DFT results

[rev-vdW-DF2] H* on Rh(211) with 3.7 pre-adsorbed Si* per nm², 1.07 nm² surface supercell: shortest H-Rh distance (adsorbate H, surface Rh) = 1.81 Å
[PBE0-D3(BJ)/SMD//B3LYP-D4] the aqueous reaction H2O2 + Sn(OH)3(OSnF3) → SnF3(OOH) + Sn(OH)4, undissociated molecules at 1 mol/L in pure water, no explicit solvent (remark: checked against only a few measurements): free-energy change ΔG from reactants to products at 25 °C = 22.9 kJ/mol
[PBEsol (partly with r2SCAN force constants) + T-matrix and Boltzmann transport] ZnInGaO4 (indium gallium zinc oxide) in R3m, Pt incorporated on the Ga sublattice, ordered configuration, -1 charge state, Pt displaced from the lattice site on relaxation, carrier scattering excluded, isotropic average (remark: the same calculation in r2SCAN missed its lab check on dopants that give free carriers; the defect's scattering is probably a little low; the real, disordered material conducts heat much less well): κph (T = 300 K, n_def = 1 × 10¹⁷ cm⁻³) = 22.7 W/(m·K), lattice thermal conductivity at 300 K for a defect concentration of 1 × 10¹⁸ cm⁻³ = 22.6 W/(m·K), lattice thermal conductivity at 300 K for a defect concentration of 1 × 10¹⁹ cm⁻³ = 21.4 W/(m·K), lattice heat conductivity for 1 × 10²⁰ defects per cubic centimetre at 300 K = 16.0 W/(m·K), phonon heat conductivity for 1 × 10²¹ defects per cubic centimeter at 300 K = 8.22 W/(m·K)
[HSE06-D3(BJ)//r2SCAN+rVV10] hydroxylated hexagonal La2O3(0001), with 10.0 OH per nm², reaction O-H* + Si2Cl6 → O-Si(SiCl3)Cl2* + HCl (first ligand exchange; SiCl3 = trichlorosilyl), 1.20 nm² cell (remark: r2SCAN+rVV10 missed its lab check on barriers; a higher saddle may lie on the way; a lower path may exist; the products lie above the transition state; the saddle covers only part of the step; the saddle may be that of another motion): highest minimum-to-saddle barrier = 0.08 eV, energy of the transition state above the separated reactants = -2.97 eV
[r2SCAN-D4//ωB97X-D3(BJ)] reaction of Ir(hfac)(CO)2 with Al(CH3)3 in the gas phase to give Ir(CH3)(CO)2 and Al(hfac)(CH3)2, hfac: hexafluoroacetylacetonate (remark: not checked against measurements): ΔH_rxn at 298 K = -18.3 kJ/mol
[RPBE//rev-vdW-DF2] reaction Ti(C6H6)2(g) + 4 SiH2I2(g) → TiSi2(s) + 2 C6H6(g) + 2 SiHI3(g) + 2 H2(g) + 2 HI(g) (remark: this method missed its lab check, putting depositions too far uphill): ΔE_elec of reaction = -0.72 eV, free energy of reaction, ΔGr, at 200 °C and a partial pressure of 1 bar for each gas = -2.38 eV, free energy of reaction, ΔGr, at 300 °C and a partial pressure of 1 bar for each gas = -2.69 eV, free energy of reaction, ΔGr, at 400 °C and a partial pressure of 1 bar for each gas = -3.02 eV
[transition-state theory on RPBE with r2SCAN+rVV10's prefactor] a single F adatom on Al(100) (remark: the same calculation in r2SCAN+rVV10 missed its lab check on barriers; only a scale, as the barrier is under 3 kT): hopping rate per path in the easiest direction at 250 °C = 7.2e+11 s⁻¹, hopping rate per path in the easiest direction at 400 °C = 1.3e+12 s⁻¹
[r²SCAN] amorphous multicomponent oxide with In, Ga and Zn cations in a mole ratio of 1:3:6, Zn atom (bonded to 4 O; 3.13 Å from the defect) at an O vacancy holding one H (charge +1; as H on metal; the missing O was bonded to 2 Ga and 1 Zn; nearest metals Ga at 1.8 Å, Ga at 1.8 Å, Zn at 2.6 Å, Zn at 3.2 Å and Ga at 3.4 Å) (remark: such values missed their lab check; a learned potential made the glass): electric quadrupole interaction constant C_Q(⁶⁷Zn) = -27.5 MHz, asymmetry ηQ of the quadrupole coupling tensor = 0.85
[r2SCAN ΔSCF on r2SCAN+rVV10 geometries] W(110) (clean surface), N atom (in C2H6N; bonded to 2 C, and to 2 W of the surface) of reacted Ta(NMe2)5 (split into C8H24N4Ta (on W) and C2H6N (on W)), adsorbed at an areal density of 0.88/nm² (remark: not checked against measurements; other products may be lower): core-level N 1s binding-energy shift (relative to N bonded to 2 C and Ta in gaseous Ta(NMe2)5, a mean over 5 such atoms, after adding the adsorbate-free surface's work function) = 0.98 eV, initial-state part of the N 1s shift (relative to N bonded to 2 C and Ta in gaseous Ta(NMe2)5, a mean over 5 such atoms, after adding the adsorbate-free surface's work function) = 3.18 eV, final-state (screening) part of the N 1s shift (relative to N bonded to 2 C and Ta in gaseous Ta(NMe2)5, a mean over 5 such atoms, after adding the adsorbate-free surface's work function) = -2.20 eV
[HSE06] ZrSiO4 (zirconium orthosilicate) in I4_1/amd, C incorporated on the Si sublattice (remark: this charge state isn't settled): nearest-neighbour C–O distance, charge state +2 = 1.25 Å, off-centre displacement of the C atom at charge +2 = 0.52 Å, nearest-neighbour C–O distance, charge state +1 = 1.28 Å, off-centre displacement of the C atom at charge +1 = 0.61 Å, nearest-neighbour C–O distance, charge state -2 = 1.40 Å, off-centre displacement of the C atom at charge -2 = 1.25 Å
[PBEsol on HSE06 geometries] β-gallium(III) oxide, Ti incorporated on the Ga sublattice neighboring Al incorporated on the Ga sublattice, charge 0, spin 1/2, on the Ga site with 6 O at a mean 2.00 Å and the Ga site with 6 O at a mean 2.00 Å, about C1 symmetry, nucleus: Ti with 6 O at 1.96 to 2.15 Å, part of the defect and with the most spin (remark: transition-metal guests' couplings missed their lab check; much of the isotropic part may be the PAW potential's error; the orbital term is left out, and may be large): ⁴⁷Ti isotropic hyperfine coupling constant = 17.1 MHz
[HSE06 on r2SCAN geometries] amorphous In-Ga-Zn oxide (In:Ga:Zn = 2:1:2), In atom (bonded to 6 O; 2.79 Å from the defect) at interstitial H (charge +1; as a hydroxyl; nearest metals In at 2.6 Å, In at 2.7 Å, Ga at 2.7 Å, In at 2.8 Å and In at 3.0 Å) (remark: such values missed their lab check, which had only other elements; a learned potential made the glass): ¹¹⁵In quadrupole coupling C_Q (eQV_zz/h) = -307 MHz
[r²SCAN] ZrSi2 (zirconium disilicide) in Cmcm, C49, cell axes c < a < b, [100] tensile loading with transverse stresses relaxed to zero (remark: not checked against measurements; approximate; only a few wavevectors were tested): soft-phonon-limited theoretical strength (true stress) = 15.8 GPa, relative elongation ΔL/L0 at the first loss of stability = 9.5 %
[HSE06 on r2SCAN+rVV10 geometries] polar orthorhombic (Pca21) ZrO2 with Be on 3.12% of the cation sites and compensating vacancies on 1.56% of the O sites, (111) thin film, 0% epitaxial strain, one Zr31BeO63 SQS supercell, lowest unconstrained path found for ferroelectric switching of 32 f.u. (remark: not checked against measurements): switching barrier Eb = 18.4 meV per formula unit
[harmonic transition-state theory on rev-vdW-DF2] the reaction Ru(dmbd)(CO)3* → Ru(CO)3* + dmbd* on Ru(0001) precovered with 7.5 NH per nm², 1.59 nm² cell, dmbd: 2,3-dimethylbutadiene (remark: this method missed its lab check on clean surfaces' barriers; the layer has a lower arrangement that the search missed; a lower path may have been missed; only an estimate, as no saddle converged; may be too fast, as any rise to the separated fragments isn't counted): log10 of the reactive sticking coefficient at 300 °C, neglecting site blocking by the layer = 0.0
[r2SCAN+rVV10] SiO2(101) (α-cristobalite, 4.9 NH2/nm²), band of the rock of NH2 bonded to Hf and Si (one mode per cell) at the reacting site after the step N-H* + Hf(NEtMe)4 → N-Hf(NEtMe)3* + HNEtMe, 1.6 nm² supercell (remark: such values missed their lab check in r2SCAN+rVV10; one of several forms of this termination; the product may have lower forms; less sure, as it couples to atoms that were held): harmonic frequency = 498 cm⁻¹, harmonic band position after H → D exchange = 396 cm⁻¹
[PBEsol on HSE06 geometries] baddeleyite-type hafnia, Si incorporated on the Hf sublattice neighboring Al incorporated on the Hf sublattice, charge 0, spin 1/2, about C1 symmetry, nucleus: Hf with 7 O at 2.03 to 2.32 Å, 2.14 Å from the atom with the most spin (remark: a lower, rearranged state exists; the isotropic part lacks core polarization): A_iso(¹⁷⁷Hf) = -11.9 MHz, ¹⁷⁷Hf dipolar HFC A_dip (A∥ = A_iso + 2A_dip) = -0.17 MHz
[optB86b-vdW on r2SCAN geometries] PtAl2 (platinum dialuminide) in Fm-3m, Hf incorporated on the Pt sublattice (remark: not checked against measurements): solution energy of Hf relative to bulk Hf and bulk Pt = 4.59 eV
[r2SCAN+rVV10] H-covered Si0.5Ge0.5(100) surface (2×1, 1 H on each dimer atom), etch step (*Ge)(*Si)(*SiH)Ge(OH) + H2O(g) → (*Si)(*SiH)Ge(OH)2 + *GeH (H2O breaking the Ge-Ge back bond), Ge centre, starting bond lengths Ge–O 1.81 Å, Ge–Si 2.40 Å, Ge–Si 2.47 Å, Ge–Ge 2.45 Å, 2.45 Å bond cleaved, surface area per cell 1.22 nm² (remark: this method missed its lab check on barriers; one random arrangement of the alloy): activation barrier relative to the adsorbed reactants = 1.76 eV, ΔETS vs. isolated reactants = 1.26 eV, backward activation energy Ea,b = 0.75 eV
[PBEsol on r2SCAN geometries] HfB2 in P6/mmm, Si on B's site, rich limits set by the pure elements or spontaneous vacancies, ignoring other compounds (remark: not checked against measurements; may not be converged with the cell's size): dissolution energy of Si from bulk Si (Hf-rich) = 1.05 eV, dissolution energy of Si from bulk Si (B-rich) = 2.66 eV
[HSE06] Al7BN8 in Cm, Au on Al's site, an ordered alloy, on the 4b site with 4 N neighbours at a mean 1.90 Å (remark: a charge may not be stable): photoluminescence linewidth at 300 K for recombination of a conduction-band electron with the defect in charge state -1 = 0.61 eV
[HSE06] V_Si plus added H close to the interface between Si3N4 and Si(001), at a depth of 3.8 Å in the Si from interface 1 (remark: one site in one model; the defect moves or rebonds away from this site; includes a wider rearrangement of the stack; not checked against measurements): binding energy relative to interstitial H at a depth of 8.5 Å in the Si (positive if bound) with the Fermi level at the Si conduction band minimum = 1.19 eV
[ωB97M-V/SMD//B3LYP-D4] Ga–N bond rupture by aqueous H3PO4 attack on the [Ga(OH)3–NH2]⁻ cluster used to model GaN in alkali, plus 3 explicit H2O, etchant conc. 1 M, route beginning with attachment of the incoming group to the metal (remark: this method missed its lab check; the metal has fewer neighbors than in many solids, so may react far more easily than its film; the metal may hold too few waters; ωB97M-V's barriers on metals are below measured ones): gas-phase electronic component of the free-energy barrier at 25 °C = -15.6 kJ/mol, implicit solvation term in ΔG‡ (25 °C) = 58.6 kJ/mol, zero-point component ΔE_ZPE of the Gibbs activation energy at 25 °C = -10.7 kJ/mol, thermal enthalpy contribution to ΔG‡ at 25 °C = 1.0 kJ/mol, activation entropy term −TΔS‡ at 25 °C = -2.7 kJ/mol
[r²SCAN] amorphous In-Ga-Zn oxide (In:Ga:Zn = 1:3:2), Ga atom (neighbours O at 1.85, 1.87 and 1.87 Å; H at 1.61 Å; nearest metal Zn at 2.87 Å; 1.61 Å from the defect) at an O vacancy holding one H (charge +1; as H on metal; the missing O was bonded to 2 Ga and 2 Zn; nearest metals Zn at 1.7 Å, Ga at 1.9 Å, Ga at 2.3 Å, Zn at 2.4 Å and Ga at 3.4 Å) (remark: such values missed their lab check; a learned potential made the glass): C_Q(⁷¹Ga) = 13.9 MHz, asymmetry ηQ of the quadrupole coupling tensor = 0.39
[ωB97M-V/SMD//B3LYP-D4] HF-mediated scission, with H3O⁺ present, of the Ge-Ge σ bond in GeH(GeH3)2-GeH3 in water (cluster model of germanium), 3 explicit H2O added, c(etchant) = 1 mol/L, etchant parts already associated, dissociative (remark: this method missed its lab check; ωB97M-V's barriers for Ge and SiGe are far above those from measured etch rates): Gibbs free energy barrier at 25 °C (largest rise from the reactants or any preceding minimum) = 173.4 kJ/mol, log10 of the Eyring rate constant per bond (s⁻¹) at 25 °C and 1 M preassociated etchant = -17.6
[rev-vdW-DF2] reaction Hf(cyclo[CCHCHCHCH])CpCl2* → HfCpCl2* + cyclo[CCHCHCHCH]* on Hf/N-terminated HfN(100) (remark: this method missed its lab check; the saddle is mainly another motion than the bond's breaking): Ea from the adsorbed reactant = 1.29 eV
[r2SCAN+rVV10] Si(100)-(2×1), with one H on each dimer atom, band of the Si-Si stretch of Si bonded to three C and Si (mixed with the motion of the slab's own bonds; one mode per cell) at the reacting site after the step Si-H* + SiMe3(NMe2) → Si-SiMe3* + HNMe2, 1.2 nm² cell (remark: the product may have lower forms; less sure, as it couples to atoms that were held): assigned motion's contribution to the vibrational band = 66 %
[PBE0-D3(BJ)//ωB97X-D3(BJ)] the reactant complex of the gas-phase abstraction Pt(CH3)2(CO)2 + NH2 → Pt(CH2)(CH3)(CO)2 + NH3, doublet (remark: not checked against measurements): H(298 K) − ΣH(free reactants, 298 K) = 0.0 kJ/mol
[HISS] V_O defect in the vicinity of the interface between a-Al2O3 and the (11-20) surface of ZnO, interface 1, 5.3 Å into a-Al2O3, site CN = 3 (Al), εF at VBM of ZnO, μ set by the O2 molecule (remark: one site in one model; not checked against measurements): E_f (q = 0) = 6.60 eV
[RPBE on rescaled PBEsol geometries] TiN (titanium mononitride) in Fm-3m, atomic N_ads on the (100) face, unreconstructed vicinal (501) surface, steps along [010], 10.5 Å terraces, one N per 8.4 Å of step, N at the step bonded to 1 step-foot Ti and 1 step-edge Ti (remark: not checked against measurements; a single point with large forces left, so relaxing it would change the energy): ΔE vs. lowest-energy terrace site = -1.81 eV
[RPBE + harmonic transition-state theory on rescaled r2SCAN geometries and vibrations] V2AlC (vanadium aluminum carbide) in P6_3/mmc, N interstitial migration, fast-diffusion direction, parallel to the (001) plane (remark: not checked against measurements; one saddle of the network is mostly a move of host atoms, with an assumed prefactor; most of the impurity would be trapped at vacancies, so a measured diffusivity would be lower): log10 of the diffusion coefficient in m²/s at 100 °C = -31.0, log10 of the diffusion coefficient in m²/s at 400 °C = -19.8, log10 of the diffusion coefficient in m²/s at 800 °C = -14.6, activation energy for diffusion from the Arrhenius slope at 400 °C = 1.86 eV, log₁₀[D₀/(m² s⁻¹)] at 400 °C = -5.9
[HSE06] zinc-blende gallium(III) phosphide, S incorporated on the P sublattice neighboring N incorporated on the P sublattice, charge 0, spin 1/2, about Cs symmetry, nucleus: N with 4 Ga at 2.03 to 2.05 Å, part of the defect, 2.05 Å from the atom with the most spin (remark: this charge is never the stable one): p-projected spin magnetization within the atom's PAW sphere = 0.022 electrons